At the PBE level, zinc-blende GaSb in F-43m shows a TO phonon frequency at Γ of 210 1/cm. In the lab, GaSb (F-43m) shows a zone-centre TO phonon of 231 cm⁻¹ (cubic). According to PBE0, 2H-WSe2 in P63/mmc (remark: the highest polar mode's) has a TO phonon frequency at Γ of 320 1/cm. At the PBE0 level, zinc-blende CuBr shows a TO phonon frequency at Γ of 126 1/cm. Experiment gives it a zone-centre TO phonon of 128 cm⁻¹ (zincblende, k = 0). At the HSE06+D3 level, anatase TiO₂ (remark: the highest polar mode's) shows a TO phonon frequency at Γ of 448 1/cm. At the r2SCAN+rVV10 level, orthorhombic SbSeI in Pnma, orthorhombic (remark: the highest polar mode's) shows a TO phonon frequency at Γ of 219 1/cm. At the r2SCANh level, tetragonal Na₃PS₄ in P4̄2₁c, tetragonal (remark: the highest polar mode's) shows a TO phonon frequency at Γ of 571 1/cm. According to HSE06+D3, rock-salt NbC in Fm-3m has a TO phonon frequency at Γ of 580 1/cm. When it is measured, the zone-centre TO phonon is 17 THz (zone-centre optical mode, TO and LO not distinguished). At the PBE+D3 level, calomel (HgCl) (remark: the highest polar mode's) shows a TO phonon frequency at Γ of 222 1/cm. At the vdW-DF3-opt2 level, zinc-blende BP shows a TO phonon frequency at Γ of 803 1/cm. Measurements on it find a zone-centre TO phonon of 799 cm⁻¹ (zincblende). According to PBE0, CdTe has a TO phonon frequency at Γ of 136 1/cm. Measurements on it find a zone-centre TO phonon of 140.5 cm⁻¹ (single crystal, 293 K, chemically polished, infrared reflectivity). According to r2SCAN+D3, magnetoplumbite-type BaFe₁₂O₁₉ (remark: D3 may have made this false; the highest polar mode's) has a TO phonon frequency at Γ of 666 1/cm. At the B3LYP level, beta-Mg₂Si shows a TO phonon frequency at Γ of 264 1/cm. Experiment gives it a zone-centre TO phonon of 267 cm⁻¹ (fluorite, infrared-active F1u mode).